Within r2SCAN meta-GGA, Br bound to the Ru vacancy in ruthenium monosilicide (RuSi) (Pm-3m, cubic) (remark: not checked against measurements; the small cell strains the interstitial, raising its energy) is found to have a log₁₀(N_vac/N_host) for a trapped Br fraction of 0.5 at T = 100 °C of -68.0, a log₁₀(N_vac/N_host) for a trapped Br fraction of 0.5 at T = 400 °C of -38.1 and a log₁₀(N_vac/N_host) for a trapped Br fraction of 0.5 at T = 800 °C of -24.1.

Within PBEsol on rescaled r2SCAN geometries, Br bound to the Ni vacancy in Ni2Al3 (P-3m1, trigonal) (remark: not checked against measurements; the lowest interstitial has a host atom off its site, which may take a high barrier to reach) is found to have a log₁₀(N_vac/N_host) for a trapped Br fraction of 0.5 at T = 100 °C of -17.9, a log₁₀(N_vac/N_host) for a trapped Br fraction of 0.5 at T = 400 °C of -9.8 and a log₁₀(N_vac/N_host) for a trapped Br fraction of 0.5 at T = 800 °C of -6.0.

Within r2SCAN meta-GGA, Br bound to the Mo vacancy in trimolybdenum silicide (Mo3Si) (Pm-3n, cubic) (remark: not checked against measurements; the small cell strains the interstitial, raising its energy) is found to have a log₁₀(N_vac/N_host) for a trapped Br fraction of 0.5 at T = 100 °C of -99.1, a log₁₀(N_vac/N_host) for a trapped Br fraction of 0.5 at T = 400 °C of -55.3 and a log₁₀(N_vac/N_host) for a trapped Br fraction of 0.5 at T = 800 °C of -35.0.

Within r2SCAN meta-GGA, Br bound to the Os vacancy in OsAl (Pm-3m, cubic) (remark: not checked against measurements; the small cell strains the interstitial, raising its energy) is found to have a log₁₀(N_vac/N_host) for a trapped Br fraction of 0.5 at T = 100 °C of -83.7, a log₁₀(N_vac/N_host) for a trapped Br fraction of 0.5 at T = 400 °C of -46.8 and a log₁₀(N_vac/N_host) for a trapped Br fraction of 0.5 at T = 800 °C of -29.8.